Calculations on the C-C pair (C_{O}–C_{Si}) in alpha-quartz silica (charge +1, C1 symmetry, local vibrational mode: the 3rd highest of 3) with RPBE at r2SCAN's lattice (remark: its lab check passed, but had no case like this; may lie within the host's longitudinal optical band) yield an ω_harm of 1249 cm-1.
Calculations on the vacancy-H pair (v_{Si}–H_{i}) in 4H-silicon carbide (4H polytype, charge -1, C3v symmetry, local vibrational mode: the highest of 3, mainly a stretch of C-H) with HSE06 at r2SCAN's lattice (remark: the ground state's spin is unsure) yield an ω_harm of 3033 cm-1.
With r2SCAN+rVV10, we obtain for the band of the wag of BH2 bonded to Si (one mode per cell) at the reacting site after the step BH3(g) → BH2* + H* (at two bonded surface atoms (bare Si and bare Si)) on (110)-oriented silicon with hydrogen surface termination outside the reaction site (simulation cell of 1.3 nm²) (remark: the product may have lower forms) a harmonic vibrational wavenumber ν̃ of 872 cm-1 and a harmonic frequency with H replaced by D of 691 cm-1.
Calculations on the band of the O-H stretch of OH bonded to two Al (the lower in wavenumber of 2 such; one mode per cell) at the reacting site before the step O-H* + SiMe3Cl → O-SiMe3* + HCl on hydroxylated alpha-Al2O3 (0001) carrying 15.3 × 10¹⁴ bridging OH/cm² (simulation cell of 1.4 nm²) with rev-vdW-DF2 (remark: such values missed their lab check in r2SCAN+rVV10) yield a harmonic vibrational wavenumber ν̃ of 3672 cm-1.
With r2SCAN+rVV10, we obtain for the band of the symmetric C-H stretch of CH3 bonded to Si (3 modes per cell) at the reacting site after the step SiMe3(NMe2) → SiMe3* + NMe2* on clean monoclinic HfO2(-111) surface (simulation cell of 1.3 nm²) (remark: such values missed their lab check in r2SCAN+rVV10; the product may have lower forms) an intensity-weighted average harmonic wavenumber of 3005 cm-1, a 0→1 transition wavenumber (Morse oscillator estimate) of 2876 cm-1 and a harmonic frequency with H replaced by D of 2160 cm-1.
Calculations on the band of the rock of NH2 bonded to Si (the lower in wavenumber of 2 such; 2 modes per cell) at the reacting site after the step N-H* + MoF6 → N-MoF5* + HF on β-Si3N4(0001) functionalized with NH2 at 6.0/nm² and NH at 6.0/nm² (simulation cell of 1.5 nm²) with r2SCAN+rVV10 (remark: such values missed their lab check in r2SCAN+rVV10; the product may have lower forms; less sure, as it couples to atoms that were held) yield an intensity-weighted average harmonic wavenumber of 808 cm-1 and a harmonic frequency with H replaced by D of 640 cm-1.
Calculations on the B-Zn pair (B_{Ga}–Zn_{Ga}) in gallium nitride (GaN) (charge -1, C1 symmetry, local vibrational mode: the 2nd highest of 8) with RPBE at r2SCAN's lattice (remark: may lie within the host's longitudinal optical band) yield an ω_harm of 753 cm-1.
With ωB97X-D3(BJ), we obtain for gaseous SeH(SH)⁺ (doublet, cation of: hydrido(sulfanyl)selenium) an ω_harm (mode 1 of 6, numbered by increasing wavenumber) of 477 cm-1, an ω_harm (mode 2 of 6, numbered by increasing wavenumber) of 510 cm-1, an ω_harm (mode 3 of 6, numbered by increasing wavenumber) of 733 cm-1, an ω_harm (mode 4 of 6, numbered by increasing wavenumber) of 990 cm-1, an ω_harm (mode 5 of 6, numbered by increasing wavenumber) of 2448 cm-1 and an ω_harm (mode 6 of 6, numbered by increasing wavenumber) of 2698 cm-1.